- trigonal TlSrO₆I in P312: PBEsol static permittivity 11.8
- cubic HfMg₆O₈ in Fm3̄m: PBEsol static permittivity 12.3
- ZrMo2O8 in C2/c, +1% uniaxial strain along [100]: PBEsol static permittivity 14.1
- orthorhombic AlGaN₂ in Pmm2: r²SCAN static permittivity 8.9
- tetragonal KHBr₂ in I4/mcm: r²SCAN static permittivity 8.2
- tetragonal BaNa₂SiTe₄ in I4̄2m: PBEsol (remark: doubtful) static permittivity 13.5
- monoclinic InTlK₂O₄ in P2/m: r²SCAN static permittivity 11.2
- monoclinic Cd₄BeMgSe₂Te₄ in C2, [010] axis strained uniaxially by +1%: r²SCAN static permittivity 10.0